Comparing methods with experiment: density

BaCl2 (Pnma)
- calculated, LDA: 4.284 g/cm³
- calculated, PBEsol: 4.085 g/cm³
- measured: 3.86 g/cm³ (α)
- measured: 3.87 g/cm³
- measured: 3.888 g/cm³ (orthorhombic C23)

TaTe2 (R-3m)
- calculated, PBE+D3(BJ): 9.336 g/cm³
- calculated, r2SCAN+rVV10: 8.75 g/cm³
- measured: 9.4 g/cm³ (rhombohedral)

Pb4SeBr6 (Imm2)
- calculated, r2SCAN+rVV10: 6.84 g/cm³
- calculated, r²SCAN: 6.6 g/cm³
- measured: 6.84 g/cm³ (orthorhombic, experimental, not from X-rays)
- measured: 6.886 g/cm³ (orthorhombic, X-ray density)

Cu2V2O7 (Fdd2)
- calculated, HSE06: 3.95 g/cm³
- calculated, r²SCAN: 4.03 g/cm³
- calculated, r2SCANh: 4.05 g/cm³
- calculated, r2SCAN+U: 4.01 g/cm³
- measured: 3.969 g/cm³ (α, single crystal, measured density)

V8Ga41 (R-3)
- calculated, r²SCAN: 6.64 g/cm³
- measured: 6.49 g/cm³ (single crystal)

pyrite-type RuS2 (Pa-3)
- calculated, rev-vdW-DF2: 6.13 g/cm³
- calculated, PBE: 6.09 g/cm³
- calculated, r2SCAN+rVV10: 6.19 g/cm³
- calculated, PBE+D3(BJ): 6.27 g/cm³
- calculated, PBEsol: 6.317 g/cm³
- calculated, HSE06: 6.25 g/cm³
- calculated, r²SCAN: 6.14 g/cm³
- calculated, r2SCAN+D3(BJ): 6.229 g/cm³
- measured: 6.248 g/cm³ (pyrite, 298 K, X-ray diffraction)
- measured: 6.14 g/cm³ (C2 type)
- measured: 6.23 g/cm³ (laurite, calculated from X-ray cell)
- measured: 6 g/cm³ (laurite, pyrite type)

Ba2TiSi2O8 (P4bm)
- calculated, HSE06: 4.39 g/cm³
- calculated, PBEsol: 4.47 g/cm³
- calculated, r2SCAN+U: 4.41 g/cm³
- calculated, r²SCAN: 4.41 g/cm³
- calculated, PBE: 4.261 g/cm³
- calculated, LDA: 4.561 g/cm³
- measured: 4.45 g/cm³ (fresnoite, single crystal, calculated from X-ray cell, X-ray density)
- measured: 4.43 g/cm³ (fresnoite)
- measured: 4.446 g/cm³ (fresnoite, tetragonal, single crystal)

spinel Li2ZnTi3O8
- calculated, PBEsol: 3.98 g/cm³
- measured: 3.97 g/cm³ (ordered spinel, X-ray density)

BaIn2Sb4 (Pnma)
- calculated, HSE06: 6.14 g/cm³
- calculated, r2SCAN+rVV10: 6.22 g/cm³
- calculated, r²SCAN: 6.07 g/cm³
- measured: 6.327 g/cm³ (orthorhombic, calculated from lattice parameters)

RDP (RbH2PO4) (I-42d)
- calculated, r²SCAN: 2.91 g/cm³
- calculated, PBE: 2.754 g/cm³
- measured: 2.869 g/cm³ (H2_2)
- measured: 2.805 g/cm³ (single crystal)
- measured: 2.858 g/cm³ (298 K)
- measured: 2.8 g/cm³ (tetragonal, single crystal, 298 K)

AgFeO2 (R-3m)
- calculated, PBEsol: 7.515 g/cm³
- measured: 6.39 g/cm³ (delafossite, single crystal, Berman balance in toluene)

Fe3O2(BO3) (Pbam)
- calculated, r2SCAN+U: 4.76 g/cm³
- measured: 4.7 g/cm³ (paigeite)

römerite (Fe3(SO4)4·14H2O)
- calculated, r2SCAN+U+rVV10: 2.28 g/cm³
- calculated, r2SCAN+rVV10: 2.3 g/cm³
- measured: 2.18 g/cm³ (roemerite, single crystal, directly measured density)

La3S4 (I-43d)
- calculated, r²SCAN: 5.39 g/cm³
- calculated, PBEsol: 5.67 g/cm³
- calculated, r2SCAN+rVV10: 5.46 g/cm³
- calculated, PBE: 5.41 g/cm³
- measured: 5.44 g/cm³ (x-ray)
- measured: 5.34 g/cm³ (pycnometry)

rhombohedral ZnIn2S4 (R3m)
- calculated, PBE+D3(BJ): 4.423 g/cm³
- calculated, HSEsol: 4.47 g/cm³
- calculated, optB86b-vdW: 4.36 g/cm³
- calculated, HSE06+D3: 4.393 g/cm³
- calculated, r2SCANh: 4.34 g/cm³
- calculated, r²SCAN: 4.33 g/cm³
- calculated, PBE: 4.16 g/cm³
- calculated, r2SCAN+D3(BJ): 4.429 g/cm³
- measured: 4.38 g/cm³ ((III)a layered polytype)
- measured: 4.42 g/cm³ ((III)a layered polytype)

hexagonal Li3Sb (P63/mmc)
- calculated, HSE06: 3.04 g/cm³
- calculated, r2SCAN+D4: 3.2 g/cm³
- calculated, r²SCAN: 3 g/cm³
- calculated, PBE: 3 g/cm³
- calculated, PBEsol: 3.071 g/cm³
- measured: 2.96 g/cm³ (hexagonal, calculated density)
- measured: 2.98 g/cm³ (α, X-ray density)